compound & system & theory & remark & result \\
\hline
gas-phase reaction Zn(acac)2(NCMe) → Zn(acac)2 + MeCN & NCMe: acetonitrile, acac: acetylacetonato & CCSD(T)//PBE0-D3(BJ) & not checked against measurements; a ligand is only loosely held & bond dissociation enthalpy (BDE) at 298 K 23.3 kJ mol⁻¹ \\
the gas-phase reaction Ti(iPr)Cl3 → TiCl3 + iPr & - & ωB97M-V//PBE0-D3(BJ) & unsure, as CCSD(T) disagrees & bond dissociation enthalpy (BDE) at 298 K 183.9 kJ mol⁻¹; reaction Gibbs energy, Δ$_{r}$G, at T = 298 K and p = 1 bar 130 kJ mol⁻¹; reaction Gibbs energy, Δ$_{r}$G, at T = 500 K and p = 1 bar 93 kJ mol⁻¹; reaction Gibbs energy, Δ$_{r}$G, at T = 700 K and p = 1 bar 57 kJ mol⁻¹ \\
the gas-phase reaction SnMe3(acac) → SnMe3 + acac & acac: acetylacetonato & ωB97M-V//PBE0-D3(BJ) & not checked against measurements & bond dissociation enthalpy (BDE) at 298 K 318.6 kJ mol⁻¹; reaction Gibbs energy, Δ$_{r}$G, at T = 298 K and p = 1 bar 261 kJ mol⁻¹; reaction Gibbs energy, Δ$_{r}$G, at T = 500 K and p = 1 bar 221 kJ mol⁻¹; reaction Gibbs energy, Δ$_{r}$G, at T = 700 K and p = 1 bar 181 kJ mol⁻¹ \\
the gas-phase reaction SnMe4 → SnMe3 + Me & - & r2SCAN-D4//PBE0-D3(BJ) & - & bond dissociation enthalpy (BDE) at 298 K 266.1 kJ mol⁻¹ \\
gas-phase reaction CI3 → CI2 + I & - & CCSD(T)//PBE0-D3(BJ) & - & bond dissociation enthalpy (BDE) at 298 K 179.0 kJ mol⁻¹ \\
gas-phase reaction Ta(CH2SiMe3)Cl4 → TaCl4 + CH2SiMe3 & - & PBE0-D3(BJ) & - & bond dissociation enthalpy (BDE) at 298 K 245.4 kJ mol⁻¹; reaction entropy at 298 K and 1 bar 216 J/(mol K) \\
gas-phase reaction FeF3 → FeF2 + F & - & ωB97M(2)//PBE0-D3(BJ) & - & bond dissociation enthalpy (BDE) at 298 K 328.7 kJ mol⁻¹ \\
the gas-phase reaction ZrCl3(OEt) → ZrCl2(OEt) + Cl & - & ωB97M-V//PBE0-D3(BJ) & not checked against measurements & bond dissociation enthalpy (BDE) at 298 K 485.5 kJ mol⁻¹; reaction Gibbs energy, Δ$_{r}$G, at T = 298 K and p = 1 bar 441 kJ mol⁻¹; reaction Gibbs energy, Δ$_{r}$G, at T = 500 K and p = 1 bar 410 kJ mol⁻¹; reaction Gibbs energy, Δ$_{r}$G, at T = 700 K and p = 1 bar 380 kJ mol⁻¹ \\
the gas-phase reaction SnCl2(NHMe2) → SnCl2 + HNMe2 & - & ωB97M-V//PBE0-D3(BJ) & not checked against measurements & bond dissociation enthalpy (BDE) at 298 K 112.4 kJ mol⁻¹; reaction Gibbs energy, Δ$_{r}$G, at T = 298 K and p = 1 bar 64 kJ mol⁻¹; reaction Gibbs energy, Δ$_{r}$G, at T = 500 K and p = 1 bar 29 kJ mol⁻¹; reaction Gibbs energy, Δ$_{r}$G, at T = 700 K and p = 1 bar -5 kJ mol⁻¹ \\
the gas-phase reaction Hf(iPr)(NMe2)3 → Hf(NMe2)3 + iPr & - & r2SCAN-D4//PBE0-D3(BJ) & not checked against measurements & bond dissociation enthalpy (BDE) at 298 K 260.7 kJ mol⁻¹ \\
gas-phase reaction NbCl5(thf) → NbCl5 + THF & thf: tetrahydrofuran & CCSD(T)//PBE0-D3(BJ) & not checked against measurements & bond dissociation enthalpy (BDE) at 298 K 99.2 kJ mol⁻¹ \\
gas-phase reaction PtCp2 → PtCp + Cp & - & r2SCAN-D4//PBE0-D3(BJ) & not checked against measurements & bond dissociation enthalpy (BDE) at 298 K 312.2 kJ mol⁻¹ \\
gas-phase reaction NbHCl4 → NbCl4 + H & - & CCSD(T)//PBE0-D3(BJ) & not checked against measurements & bond dissociation enthalpy (BDE) at 298 K 194.6 kJ mol⁻¹ \\
the gas-phase reaction Co(CO)2(NO)(NH3) → Co(CO)(NO)(NH3) + CO & - & r2SCAN-D4//PBE0-D3(BJ) & this method missed its lab check; the functionals disagree widely; the program warned about an electronic state & bond dissociation enthalpy (BDE) at 298 K 168.1 kJ mol⁻¹ \\
gas-phase reaction ZnMe(acac) → Zn(acac) + Me & acac: acetylacetonato & PBE0-D3(BJ) & the same calculation in ωB97M-V missed its lab check & bond dissociation enthalpy (BDE) at 298 K 301.6 kJ mol⁻¹; reaction entropy at 298 K and 1 bar 143 J/(mol K) \\
the gas-phase reaction InMe2(acac) → InMe(acac) + Me & acac: acetylacetonato & r2SCAN-D4//PBE0-D3(BJ) & not checked against measurements & bond dissociation enthalpy (BDE) at 298 K 248.6 kJ mol⁻¹ \\
gas-phase reaction AsH2(tBu) → AsH(tBu) + H & - & ωB97M(2)//PBE0-D3(BJ) & - & bond dissociation enthalpy (BDE) at 298 K 310.9 kJ mol⁻¹ \\
the gas-phase reaction MgCp(OtBu) → MgCp + OtBu & - & ωB97M(2)//PBE0-D3(BJ) & not checked against measurements & bond dissociation enthalpy (BDE) at 298 K 393.7 kJ mol⁻¹ \\
gas-phase reaction SiH2 → SiH + H & - & PBE0-D3(BJ) & - & bond dissociation enthalpy (BDE) at 298 K 305.2 kJ mol⁻¹; reaction entropy at 298 K and 1 bar 105 J/(mol K) \\
gas-phase reaction Cd(OH)2 → Cd(OH) + OH & - & r2SCAN-D4//PBE0-D3(BJ) & not checked against measurements & bond dissociation enthalpy (BDE) at 298 K 329.2 kJ mol⁻¹ \\
the gas-phase reaction Cu(OEt) → Cu + OEt & - & r2SCAN-D4//PBE0-D3(BJ) & not checked against measurements & bond dissociation enthalpy (BDE) at 298 K 247.6 kJ mol⁻¹ \\
gas-phase reaction TeCl(NH2) → TeCl + NH2 & - & PBE0-D3(BJ) & not checked against measurements; spin-orbit coupling is treated only roughly & bond dissociation enthalpy (BDE) at 298 K 231.9 kJ mol⁻¹; reaction entropy at 298 K and 1 bar 142 J/(mol K) \\
gas-phase reaction HfCl(NH2)3 → HfCl(NH2)2 + NH2 & - & CCSD(T)//PBE0-D3(BJ) & not checked against measurements & bond dissociation enthalpy (BDE) at 298 K 444.4 kJ mol⁻¹ \\
gas-phase reaction GaH2(NEt2) → GaH(NEt2) + H & - & ωB97M(2)//PBE0-D3(BJ) & not checked against measurements & bond dissociation enthalpy (BDE) at 298 K 344.2 kJ mol⁻¹ \\